DFT results

Compound  System  Theory  Remark  Result
V_O + NH complex near the a-SiO2/a-InGaZnO4 interface  6.4 Å into the amorphous InGaZnO4 from interface 1  DFT-r2SCAN  one site in one model; a nearby site is lower; a lower state of another sort isn't counted; a lower structure may be missing; the passivant doesn't stay bonded at the defect; includes a wider rearrangement of the stack; an unsure charge correction; not checked against measurements  E_bind(NH) (relative to the isolated radical, Fermi energy at the VBM of amorphous InGaZnO4, positive if exothermic) 5.70 eV
regular As-As bond with added NH near the interface of Al2O3 on As-terminated GaAs(001)  1.0 Å into the GaAs from interface 1, the upper As-terminated (001) face of GaAs against Al2O3  DFT-r2SCAN  one site in one model; a lower structure may be missing; the passivant doesn't stay bonded at the defect; the defect moves or rebonds away from this site; not checked against measurements  binding energy with respect to a gas-phase NH radical, positive when bound, with charge q = 0 before and after 3.61 eV
regular Ge-Ge bond with added NH near the interface of nitrided GeO2 on Ge(001)  1.1 Å into the Ge from interface 2  HISS  one site in one model; a lower structure may be missing; the defect moves or rebonds away from this site; not checked against measurements  binding energy with respect to a gas-phase NH radical, positive when bound, with charge q = 0 before and after 3.52 eV; energy released on binding a free NH radical, EF at the VBM of Ge 3.52 eV; E_bind (gas-phase NH radical reference, >0 = bound), EF at midgap of Ge 3.52 eV; energy released on binding a free NH radical, Fermi level at the conduction band minimum of Ge 3.52 eV
an O vacancy with added NH near the interface of amorphous Al2O3 on monolayer MoS2  1.5 Å into the amorphous Al2O3 from interface 1  r²SCAN+rVV10  one site in one model; includes a wider rearrangement of the stack; a lower structure may be missing; not checked against measurements  binding energy (positive if bound) relative to a free NH radical (Fermi level at the VBM of monolayer MoS2) 2.10 eV; binding energy (positive if bound) relative to a free NH radical (Fermi level at mid-gap of monolayer MoS2) 3.83 eV; binding energy (positive if bound) relative to a free NH radical (Fermi level at the CBM of monolayer MoS2) 5.56 eV